{"formula": "wurtzite AlN with Sc on 27.1% of the cation sites", "case": "(0001) film at 0% biaxial strain, one quasi-random Al35Sc13N48 cell", "xc": "DFT (r2SCAN)", "remark": "not checked against measurements", "stiffened longitudinal acoustic velocity along c [km s⁻¹]": 9.27}
{"formula": "[Cu(OH)(H2O)5]⁺ dissolved in water", "case": "octahedral, S = 1/2", "xc": "B3LYP-D4/C-PCM with no outer waters", "highest normal-mode frequency (harmonic) [cm⁻¹]": 3840}